Computed values

compound	space group	method	11 component of the elastic stiffness tensor in Voigt notation [GPa]	12 component of the elastic stiffness tensor in Voigt notation [GPa]	13 component of the elastic stiffness tensor in Voigt notation [GPa]	33 component of the elastic stiffness tensor in Voigt notation [GPa]	44 component of the elastic stiffness tensor in Voigt notation [GPa]	66 component of the elastic stiffness tensor in Voigt notation [GPa]
Fe$_{13}$Co$_3$ intermetallic	P4/mmm	r2SCAN	269	154	153	266	122	119